First-principles data

| Formula | Case | Functional | Remark | Log10 of the reaction probability per collision from the gas (300 °C, if the layer doesn't block it) |
|---|---|---|---|---|
| Ru(C2H5)Cp(CO)2* → Ru(C2H4)Cp(CO)2* + H* on Ru(0001) with 5.0 co-adsorbed C₂H₅ per nm² | supercell area of 1.59 nm² | harmonic transition-state theory on r²SCAN+rVV10//rev-vdW-DF2 | the same calculation in rev-vdW-DF2 missed its lab check on clean surfaces' barriers; the layer rearranges into a higher form than its reference, and a lower one may exist; the search may have missed a lower arrangement of the layer; any barrier to entering the layer is left out; may be too fast, as any rise to the separated fragments isn't counted | -2.5 |
| the reaction TiCpCl3* → TiCl3* + (Cp)* on Al-terminated Al3Ti(110) precovered with 2.9 CH3CH(CH2)CH3 per nm² | 1.4 nm² cell | harmonic transition-state theory on r²SCAN+rVV10//rev-vdW-DF2 | the same calculation in rev-vdW-DF2 missed its lab check on clean surfaces' barriers; the barrier may be too high, as the path starts above the reactants' lowest state; the layer rearranges into a higher form than its reference, and a lower one may exist; the search may have missed a lower arrangement of the layer; may be too fast, as any rise to the separated fragments isn't counted | -12.0 |
| N₂H₄(ads) → NH₂NH(ads) + H(ads) on Ir(211) at a F precoverage of 12.8 nm⁻² | supercell area of 1.09 nm² | harmonic transition-state theory on optB88-vdW//rev-vdW-DF2 | the same calculation in rev-vdW-DF2 missed its lab check on clean surfaces' barriers; any barrier to entering the layer is left out | 0.0 |
| reaction Rh(EtCp)(cod)* → Rh(cyclo[CCH2CH2CHCHCH2CH2CH])(EtCp)* + H* on Rh(211) precovered with 7.9 NH per nm² | 1.78 nm² cell, cod: 1,5-cyclooctadiene | harmonic transition-state theory on RPBE//rev-vdW-DF2 | any barrier to entering the layer is left out; may be too fast, as any rise to the separated fragments isn't counted | -19.4 |
| decomposition of (CH₃)₃CNH₂* to CH₃C(CH₂)(CH₃)NH₂* + H* on the (110) surface of molybdenum precovered with ethylbenzene at 1.7 molecules per square nanometer | 1.75 nm² cell, PhEt: ethylbenzene | harmonic transition-state theory on r²SCAN+rVV10//rev-vdW-DF2 | the same calculation in rev-vdW-DF2 missed its lab check on clean surfaces' barriers; the layer rearranges into a higher form than its reference, and a lower one may exist; the search may have missed a lower arrangement of the layer; any barrier to entering the layer is left out; may be too fast, as any rise to the separated fragments isn't counted | -1.2 |
| the reaction Ti(N(CH3)2)3(Cp)* → Ti(N(CH3)2)3* + (Cp)* on Si-terminated C54-TiSi2(111) precovered with 7.7 CH3 per nm² | 1.82 nm² cell | harmonic transition-state theory on optB88-vdW//rev-vdW-DF2 | the same calculation in rev-vdW-DF2 missed its lab check on clean surfaces' barriers; the surface itself rearranges; only an estimate, as no saddle converged; may be too fast, as any rise to the separated fragments isn't counted | -16.5 |